DFT results

Sn$_{2}$SbO$_{6}$ [C2/c]
functional: r²SCAN+rVV10
V/N: 12.4 Å³/atom

Cu$_{9}$Mg$_{8}$Fe$_{3}$Sb$_{4}$O$_{27}$ [P-62m]
functional: r²SCAN+U
V/N: 11.8 Å³/atom

AlNbIrTe$_{5}$ [P1]
functional: r²SCAN+rVV10
V/N: 28.6 Å³/atom

PbScO(BO$_{3}$) [Pnma]
functional: r²SCAN+U+rVV10
V/N: 13.3 Å³/atom

Mn$_{2}$FeS$_{3}$ [P6$_{3}$/mcm]
functional: r2SCAN
V/N: 16.3 Å³/atom

TiGeO$_{2}$ [Cmmm]
functional: r²SCAN+U
V/N: 13.8 Å³/atom

NbGa$_{3}$B$_{2}$ [P3m1]
functional: r2SCAN
V/N: 13.6 Å³/atom

ZnMn$_{3}$O$_{4}$ [Pmm2]
functional: r²SCAN+U
V/N: 12.9 Å³/atom

Mo7N24 [Im-3m]
functional: r2SCAN
V/N: 17.8 Å³/atom

YZrAsS$_{5}$ [P-1]
functional: r²SCAN+rVV10
V/N: 20.4 Å³/atom

W$_{10}$O$_{3}$N$_{15}$ [Cm]
functional: HSE06
V/N: 10.2 Å³/atom

ZnGaAsO [Pca2$_{1}$], spin-paired calculation
functional: r²SCAN+rVV10
V/N: 18.0 Å³/atom